First-principles data

DFT (r2SCAN) run on MnCu7 (111) (space group Fm-3m), top layer MnCu3, then 4 Cu finished: vacuum work function = 4.58 eV
DFT (r2SCAN) run on LiSmGe (10-10) (space group P-62m), top layer Li, then LiSmGe finished: vacuum work function = 2.71 eV
DFT (r2SCAN) run on Mg3Pd4In (001) (space group I4/mmm), top layer 2 Pd, then 2 Mg finished: vacuum work function = 4.44 eV
DFT (r2SCAN) run on ZrRhSn (11-22) (space group P-62c), top layer Rh, then ZrRh finished: vacuum work function = 4.06 eV
DFT (r2SCAN) run on La3Pd2ZnIn3 (space group P-62m), (11-21) surface, ending in ZnIn over La finished: vacuum work function = 3.72 eV
DFT (r2SCAN) run on C15 ZrCo2 (100), top layer Zr, then 2 Co finished: vacuum work function = 3.30 eV
DFT (r2SCAN) run on Zr4CoP (101) (space group P4/mcc), top layer 2 Zr, then CoP finished: vacuum work function = 3.50 eV
DFT (r2SCAN) run on LaNi4Rh (010) (space group Cmmm), top layer Ni, then 2 Ni finished: vacuum work function = 4.91 eV
DFT (r2SCAN) run on ScHf2Zr3N6 (131) (space group C2/m), top layer ScHf2Zr3N6, then ScHf2Zr3N6 finished: vacuum work function = 2.04 eV
DFT (r2SCAN) run on Ba3LaIr2O9 (space group C2/c), (021) surface, ending in BaO over BaO and Ba2O6 finished: vacuum work function = 3.07 eV
DFT (r2SCAN) run on L12 Ti3Hg (100), top layer 2 Ti, then TiHg finished: vacuum work function = 3.84 eV
DFT (r2SCAN) run on ScPdGa (space group Pnma), (100) surface, ending in half a plane of Sc over Ga finished: vacuum work function = 3.60 eV